First-principles data

| compound | system | theory | remark | C_Q(⁷¹Ga) [MHz] |
|---|---|---|---|---|
| amorphous InGaZnO4 | Ga atom (bonded to 4 O at 1.84 to 1.90 Å), defect-free, quenched sample 4 | r2SCAN with semicore states | such values missed their lab check; a learned potential made the glass | -21.3 |